First-principles data

With r²SCAN, Reuss's bound at 300 K, we obtain for Hf7Sr2O16 (R-3) a BR (300 K, r2SCAN) of 190.8 GPa.

With r²SCAN, we obtain for the (02-21) surface of Ga3O3(AsO4) (R3m) (remark: may be polar) a specific surface energy of 1.33 J/m2.

With r²SCAN+rVV10, we obtain for the (010) facet of CaSrSi (Pnma) a semilocal ionization energy of 3.17 eV and an electron affinity (semilocal DFT) of 2.52 eV.

With r²SCAN, we obtain for the (010) facet of Zr3WP8O28 (P1) a specific surface energy of 0.89 J/m2.

Calculations on the (102) facet of Sc2Ge2O7 (P2_1/c) with r²SCAN yield a specific surface energy of 0.93 J/m2.

With r²SCAN, we obtain for RuNi3La4Si4 (P-4m2) (remark: the magnetic order is undecided) a net spin moment of 0.04 μB per atom.

With r²SCAN, we obtain for Pt3Rh7 (C2/m) an O adsorption energy (r2SCAN) of 0.12 eV, an energy of adsorption of CO (r²SCAN meta-GGA) of -2.18 eV and a ΔE(O*) − ΔE(CO*) computed with r2SCAN of 2.303 eV.

Calculations on Bi2Ba2O5 (P2_1/c) with HSE06 (on a learned potential's structures, which DFT didn't relax again where its forces were small, with any size correction from that potential's own relaxations, and in HSE06's lattice) yield a lowest barrier to long-range interstitial Cu migration with the HSE06 hybrid functional of 0.705 eV.

Calculations on the (010) facet of MoBa2N3 (Cmce) with r²SCAN yield a specific surface energy of 0.44 J/m2.

With RPBE, we obtain for the (001) facet of Co2GdGe2 (I4/mmm) an E_ads(O) from RPBE of -1.243 eV.

Calculations on BaSr15Ge16O48 (Fm-3m) with r²SCANh yield a net spin moment of 0.00 μB per atom.

With band alignment in G0W0 (on r²SCAN's bands), we obtain for the (11-20) facet of WBi6O12 (R-3) an E_vac − E_VBM at the G0W0 level of 5.48 eV, a depth of the G0W0 quasiparticle conduction band edge below the vacuum level of 2.03 eV, a hole barrier height Φh from GaAs (G0W0, most stable facet) of -0.26 eV, a G0W0 limiting barrier height from GaAs of -0.26 eV and an electron injection barrier from GaAs at the most stable face (G0W0) of 2.14 eV.

With HSE, we obtain for NbZrO4F (P222_1) a calculated minimum direct energy gap of 4.73 eV and a calculated band gap with SOC of 4.69 eV.

Calculations on Sc2Si2O7 (P21/c) with r²SCAN+rVV10 yield a net spin moment of 0.00 μB per atom.

With r²SCAN+rVV10, we obtain for the (010) surface of NaInCl4 (Pbcn) a specific surface energy of 0.34 J/m2.

With r²SCAN, we obtain for Pd2Tb5Sb (I4/mcm) a bulk modulus B0 of 70 GPa.

With derived from HSE06, and from the study of self-trapping (r²SCAN, with the carrier's self-interaction removed), with any spin-orbit correction, we obtain for Rb2Mo3O10 (C2/c) a calculated band gap (including any spin-orbit correction) minus the self-trapped electron level depth of 3.26 eV.

With r²SCAN, we obtain for the point defect F_{i} in SnCoFe2 (F-43m) a relaxation volume of one F interstitial of 18.0 Å3 and a net spin moment change of the simulation cell after inserting one fluorine atom of 2.12 μB.

Calculations on Sn3Sr24SiO32 (Pm-3m) with r²SCAN yield an ε∞ (r2SCAN) of 3.35.

With r²SCAN, we obtain for the (20-21) facet of Ru3ThB2 (P6/mmm) a work function Φ of 3.71 eV.

Calculations on Zr2HfC2 (C2/m) with r²SCAN yield a ΔEf of -0.90 eV atom⁻¹.

With r²SCAN+rVV10, we obtain for GdSb2 (Cmce) a V/N of 27.9 Å³/atom.

Calculations on the (112) facet of W3Ta4Ti (Pmmm) with r²SCAN yield a specific surface energy of 2.81 J/m2.

Calculations on Ca2Pd2Sb (Fdd2) with r²SCAN yield a shear modulus of 24 GPa and a Young's modulus E of 65 GPa.